Calculated properties

Within BEEF-vdW, Se substituting for S (6-fold site) in BaMg2S3 in Immm (1 in 27) (remark: doubtful: it includes the strain energy of another functional's geometry) is found to have a substitutional energy of 0.43 eV.
C substituting for O in cubic SrTiO3 in Pm-3m (1 in 24) was studied in SevenNet-l3i5+D3(BJ) (machine-learned potential), where its substitutional energy equals 7.77 eV.